Simulation summary

formula & space group & method & remark & enthalpy of mixing ΔH$_{mix}$ from the Pm-3n end members Ta$_{3}$Fe and Ti$_{3}$Fe [meV/atom] \\
\hline
FeTi$_{2}$Ta & Ama2, no. 40 & HISS & doubtful: the cells may differ in a second way, such as a distortion that only some of them made, so their differences needn't come from the stated change & -108.6 \\